{"compound": "monoclinic strontium selenate", "space_group": "P21/c, monoclinic", "method": "DFT-r2SCAN", "bulk modulus K [GPa]": 61}